Calculated properties

Task: estimate the DFT (PBEsol) result for CaSc4Zn5 (P4/mmm).
Answer: bulk modulus K 71 GPa

Q: What does DFT (PBEsol) give for a neutral Al-on-Mn antisite (next to 6 Mn) in Hf2NbMn8Al (P3m1) (36-atom cell)?
A: The average DOS within approximately ±0.4 eV of the Fermi level is 1.190 states/eV per atom, the spin polarization around the Fermi energy is 0.97 %, the M_tot per cell is 0.804 Bohr magnetons and the max. atomic spin moment ms is 0.157 Bohr magnetons.

Task: estimate the r2SCAN meta-GGA result for AgIn2SbTe2 (Cmc21).
Answer: volume per atom 34.9 Å^3/atom

Task: estimate the HISS result for the (110) surface of TaCu2Al (P4mm) (6.0 Å film) (remark: doubtful: it includes the strain energy of another functional's geometry).
Answer: surface energy 2.15 J m-2

Q: What does r2SCAN meta-GGA give for a TiMnSb(010) slab (Pnma) (5.7 Å film) (remark: doubtful)?
A: The average DOS within approximately ±0.2 eV of the Fermi level is 0.258 states/eV per atom, the spin polarization around the Fermi energy is -61.94 % and the max. atomic spin moment ms is 4.027 Bohr magnetons.

Q: What does HSE06+D3 give for a sheet of MgGa2Te4 (R-3m) (1 layer)?
A: The calculated lowest direct bandgap is 0.917 eV.

Task: estimate the DFT-LDA result for Sb substituting for Te (site 2 of 2) in Pt3Se4Te2 (R3) (1 in 8).
Answer: average DOS within approximately ±0.4 eV of the Fermi level 0.328 states/eV per atom

Task: estimate the HSE06+D3 result for Bi2STeI2 (Pm).
Answer: calculated band gap 1.89 eV

Task: estimate the rev-vdW-DF2 result for a sheet of 1T'-tungsten ditelluride (P21/m) (4 layers).
Answer: average DOS within approximately ±0.2 eV of the Fermi level 0.196 states/eV per atom

Q: What does MS1 give for a (100) film of CrRh3 (about 8 Å thick)?
A: The average DOS within approximately ±0.2 eV of the Fermi level is 1.278 states/eV per atom, the spin polarization around the Fermi energy is 29.57 % and the max. atomic spin moment ms is 3.216 Bohr magnetons.

Task: estimate the optB88-vdW result for Ta2RuN3 (P-62m).
Answer: average DOS within approximately ±0.2 eV of the Fermi level 0.445 states/eV per atom

Task: estimate the DFT (PBEsol) result for LaLuGa2O6 (R32).
Answer: effective mass of electrons 0.42 m0